Computed values

LAK on r2SCAN geometries predicts that an In atom (bonded to 5 O; to 6 O without the defect; 2.55 Å from the defect) at an O vacancy (charge +2; the missing O was bonded to 2 In and 2 Zn; nearest metals Zn at 2.2 Å, In at 2.5 Å, In at 2.6 Å, Zn at 2.7 Å and Zn at 3.1 Å) in amorphous In-Zn mixed oxide with a molar In-to-Zn ratio of 1:2 (remark: such values missed their lab check, which had only other elements; a learned potential made the glass) has a QCC C_Q for In-115 of -251 MHz.